orthorhombic LaAgZnGa2 in F222, no. 22 | DFT-LDA | density of states within about 0.4 eV of the Fermi level: 0.432 states/eV per atom
trigonal YHgO6I in P312, no. 149 | DFT (PBEsol) | hole mass (harmonic mean over directions): 2.330 m_e | shear modulus (Hill average): 44.62 GPa | Young's modulus (Hill average): 120.1 GPa | elastic constant C11: 215.9 GPa | elastic constant C12: 141.9 GPa